Simulation summary

r²SCAN run on rhombohedral Lu₆UO₁₂ finished: Debye mean of the sound speeds = 2.82 km/s, highest sound speed in any direction = 5.28 km/s, lowest sound speed in any direction = 2.00 km/s, acoustic impedance of a polycrystal = 48.1 MRayl, least lattice thermal conductivity at 300 K by Cahill's model = 0.90 W/(m K)
r2SCAN+rVV10 run on tetragonal ordered MgSe₀.₅S₀.₅ (P4̄m2, tetragonal) finished: Debye mean of the sound speeds = 2.90 km/s, highest sound speed in any direction = 5.84 km/s, lowest sound speed in any direction = 1.92 km/s, acoustic impedance of a polycrystal = 14.9 MRayl, least lattice thermal conductivity at 300 K by Cahill's model = 0.65 W/(m K)
r²SCAN run on Rb2HfO3 (Pnma) finished: Debye mean of the sound speeds = 2.13 km/s, highest sound speed in any direction = 4.95 km/s, lowest sound speed in any direction = 1.29 km/s, acoustic impedance of a polycrystal = 21.5 MRayl, least lattice thermal conductivity at 300 K by Cahill's model = 0.57 W/(m K)
r²SCAN run on K3Y(BO3)2 (Pnnm) finished: Debye mean of the sound speeds = 2.28 km/s, highest sound speed in any direction = 7.92 km/s, lowest sound speed in any direction = 1.07 km/s, acoustic impedance of a polycrystal = 17.9 MRayl, least lattice thermal conductivity at 300 K by Cahill's model = 0.90 W/(m K)
r²SCAN run on MgS (F-43m) finished: Debye mean of the sound speeds = 3.54 km/s, highest sound speed in any direction = 7.07 km/s, lowest sound speed in any direction = 2.36 km/s, acoustic impedance of a polycrystal = 13.6 MRayl, least lattice thermal conductivity at 300 K by Cahill's model = 0.80 W/(m K)
r²SCAN run on rhombohedral Ag1 Er1 O2 (R3̄m, rhombohedral) finished: Debye mean of the sound speeds = 2.13 km/s, highest sound speed in any direction = 5.96 km/s, lowest sound speed in any direction = 1.10 km/s, acoustic impedance of a polycrystal = 36.5 MRayl, least lattice thermal conductivity at 300 K by Cahill's model = 0.70 W/(m K)
r²SCAN run on cubic Ge3 O12 Sb4 (I4̄3d, cubic) finished: Debye mean of the sound speeds = 2.97 km/s, highest sound speed in any direction = 4.21 km/s, lowest sound speed in any direction = 2.58 km/s, acoustic impedance of a polycrystal = 20.9 MRayl, least lattice thermal conductivity at 300 K by Cahill's model = 0.80 W/(m K)
r²SCAN run on trigonal La1 Mg2 P2 (P3̄m1, trigonal) (remark: metallic, and in good metals electrons carry most of the heat) finished: Debye mean of the sound speeds = 4.00 km/s, highest sound speed in any direction = 6.54 km/s, lowest sound speed in any direction = 3.30 km/s, acoustic impedance of a polycrystal = 22.8 MRayl, least lattice thermal conductivity at 300 K by Cahill's model = 0.84 W/(m K)